Relaxed structures from a DFT study of Er on Al's site in Al2SbAs (P-4m2)

They can include metastable forms and reference structures, such as a clean host or a free molecule. Learned potentials proposed many of the starting structures, and made any amorphous part.

A periodic cell (Al23As12ErSb12), relaxed in DD-RSH-CAM:
48
Lattice="-4.1789 -8.3578 -5.9181 4.1789 -8.3578 5.9181 -8.3578 4.1789 5.9181" pbc="T T T"
As -6.589 -6.274 -2.826
Al -2.122 -12.517 -1.647
Al -6.338 -8.382 -1.562
Al -6.352 -4.16 -1.569
Al -2.01 -8.374 -1.536
Al -2.019 -4.15 -1.536
Sb -4.186 -4.185 -0.052
Sb -4.181 -8.342 -0.042
Sb -8.398 -4.149 0.047
Al -4.196 -10.444 1.545
Al -0.018 -10.487 1.585
Al -8.345 -6.261 1.601
Al -4.166 -6.257 1.554
Al 0.002 -6.265 1.595
Al -8.233 -2.066 1.614
Al -4.133 -2.099 1.56
Al 0.03 -2.04 1.588
Er 0.004 -14.607 1.787
As -6.264 -10.453 2.933
As -2.12 -10.463 2.932
As 2.056 -10.485 2.942
As -6.234 -6.255 2.931
As -2.093 -6.268 2.94
As -2.066 -2.08 2.942
As 2.073 -6.279 2.964
As -10.437 -6.23 2.954
As -6.169 -2.092 2.967
As -10.136 -2.081 3.134
Al -6.248 -12.55 4.278
Al -2.102 -8.367 4.289
Al 2.05 -8.388 4.274
Al -6.235 -8.349 4.27
Al -6.25 -4.185 4.319
Al -2.091 -4.175 4.296
Al -6.258 0 4.325
Sb -8.359 -8.272 5.771
Sb -4.174 -8.365 5.905
Sb -0.016 -8.374 5.887
Sb -4.167 -4.182 5.914
Sb -0.01 -4.188 5.894
Sb -8.304 -4.197 5.973
Sb -8.312 0.025 5.975
Sb -4.206 -0.02 5.973
Al -4.228 -6.275 7.492
Al -0.13 -6.286 7.469
Al -4.202 -2.114 7.528
As -2.159 -6.287 8.857
Sb -4.19 -4.243 11.705

A periodic cell (Al23As12ErSb12, charge +2), relaxed in DD-RSH-CAM:
48
Lattice="-4.1789 -8.3578 -5.9181 4.1789 -8.3578 5.9181 -8.3578 4.1789 5.9181" pbc="T T T"
As -6.446 -6.321 -2.908
Al -2.211 -12.466 -1.701
Al -2.123 -8.45 -1.669
Al -6.271 -8.427 -1.621
Al -6.34 -4.255 -1.549
Al -2.018 -4.238 -1.547
Sb -4.162 -8.4 -0.054
Sb -4.166 -4.191 -0.07
Sb -8.401 -4.174 0.024
Al -8.327 -6.294 1.535
Al -4.095 -6.29 1.472
Al -0.03 -2.079 1.519
Er 0.027 -14.086 1.635
Al -4.219 -10.453 1.564
Al -8.25 -2.117 1.611
Al -4.131 -2.126 1.556
Al 0.031 -6.319 1.714
Al -0.006 -10.415 2.017
As -10.478 -6.268 2.809
As -6.168 -6.263 2.807
As -6.18 -2.111 2.943
As -2.063 -2.142 2.921
As -2.201 -10.479 3.05
As -6.291 -10.439 2.964
As -2.088 -6.343 2.953
As -10.231 -2.144 3.045
Al -6.154 -8.289 4.206
Al -6.127 -4.232 4.214
Al -6.285 -12.533 4.317
Al -2.052 -4.215 4.289
Al -6.218 -0.028 4.298
Al -2.127 -8.376 4.383
Al 2.107 -8.339 4.409
Sb -8.358 -7.527 5.568
Sb -8.298 -4.538 5.752
Sb -8.329 -12.427 5.949
Sb -0.017 -8.371 5.933
Sb -4.136 -4.197 5.905
Sb 0.001 -4.214 5.936
Sb -8.289 -0.112 5.924
Sb -4.152 -0.035 5.906
Sb -4.218 -8.374 5.967
Al -4.185 -6.261 7.504
Al -0.104 -6.298 7.53
Al -4.166 -2.103 7.483
As -2.152 -6.274 8.903
As -6.214 -2.12 8.91
As -6.18 -6.275 8.994

A periodic cell (Al23As12ErSb12, charge -2), relaxed in DD-RSH-CAM:
48
Lattice="-4.1789 -8.3578 -5.9181 4.1789 -8.3578 5.9181 -8.3578 4.1789 5.9181" pbc="T T T"
Er -4.196 -6.26 -3.885
As -6.69 -6.274 -2.765
Al -2.086 -12.522 -1.674
Al -6.321 -8.403 -1.589
Al -2.002 -8.377 -1.556
Al -6.334 -4.135 -1.599
Al -2.014 -4.131 -1.54
Sb -4.173 -8.338 -0.048
Sb -8.397 -4.151 0.025
Sb -4.184 -4.186 -0.047
Sb 0.052 -8.405 0.073
Sb 0.05 -4.127 0.079
Al -4.193 -10.44 1.546
Al -0.006 -10.571 1.556
Al -8.348 -6.262 1.586
Al -4.17 -6.261 1.566
Al 0.012 -6.268 1.584
Al -8.238 -2.066 1.593
Al -4.13 -2.102 1.57
Al 0.044 -1.965 1.57
As 2.053 -10.491 2.937
As -6.273 -10.449 2.917
As -2.103 -10.449 2.915
As -6.249 -6.251 2.93
As -2.083 -6.271 2.935
As -10.428 -6.223 2.949
As -2.049 -2.094 2.933
As 2.074 -6.287 2.96
As -6.18 -2.091 2.961
As -10.068 -2.069 3.182
Al -6.276 -12.539 4.271
Al -6.268 -8.353 4.26
Al -2.099 -8.366 4.268
Al 2.076 -8.395 4.259
Al -6.266 -4.18 4.311
Al -2.083 -4.181 4.277
Al -6.267 -0.001 4.317
Sb -8.363 -8.427 5.809
Sb -4.182 -8.357 5.886
Sb -0.009 -8.382 5.878
Sb -4.167 -4.179 5.899
Sb 0.009 -4.178 5.876
Sb -4.199 -0.024 5.957
Al -4.239 -6.271 7.488
Al -0.153 -6.28 7.451
Al -4.213 -2.112 7.521
As -2.175 -6.285 8.856
Sb -4.195 -4.111 11.737

A periodic cell (Al23As12ErSb12, charge -1, net moment 1 μB), relaxed in DD-RSH-CAM:
48
Lattice="-4.1789 -8.3578 -5.9181 4.1789 -8.3578 5.9181 -8.3578 4.1789 5.9181" pbc="T T T"
Er -4.181 -6.25 -3.993
As -6.642 -6.275 -2.797
Al -2.105 -12.521 -1.664
Al -6.332 -8.391 -1.573
Al -6.346 -4.15 -1.582
Al -2.004 -8.377 -1.545
Al -2.014 -4.139 -1.538
Sb -4.184 -4.186 -0.052
Sb -4.176 -8.339 -0.047
Sb -8.4 -4.147 0.037
Sb 0.048 -4.135 0.069
Al -4.194 -10.444 1.541
Al -0.011 -10.538 1.568
Al -8.345 -6.26 1.594
Al -4.169 -6.258 1.559
Al 0.005 -6.266 1.584
Al -8.234 -2.064 1.604
Al -4.13 -2.099 1.563
Al 0.04 -1.994 1.576
As -6.266 -10.452 2.924
As -2.112 -10.46 2.922
As 2.056 -10.49 2.94
As -6.241 -6.254 2.934
As -2.089 -6.269 2.936
As -2.057 -2.083 2.935
As 2.07 -6.284 2.959
As -10.431 -6.225 2.953
As -6.172 -2.091 2.965
As -10.093 -2.075 3.165
Al -6.267 -12.543 4.279
Al -6.254 -8.354 4.268
Al -2.099 -8.368 4.276
Al 2.064 -8.391 4.265
Al -6.258 -4.182 4.318
Al -2.086 -4.176 4.285
Al -6.263 0 4.323
Sb -8.365 -8.361 5.791
Sb -4.177 -8.362 5.893
Sb -0.012 -8.378 5.88
Sb -4.165 -4.181 5.905
Sb 0 -4.185 5.882
Sb -8.305 -4.217 5.984
Sb -4.204 -0.023 5.968
Al -4.234 -6.275 7.489
Al -0.143 -6.284 7.458
Al -4.208 -2.115 7.526
As -2.169 -6.285 8.857
Sb -4.197 -4.162 11.726
